Calculated properties

wurtzite GaN in No. 186, Sc_Ga-B_Ga, Cs-symmetric defect, net charge 0 | r²SCAN | mean distance from B to 3 N neighbours (for the defect's B): 1.633 Å | net spin moment: 0 μB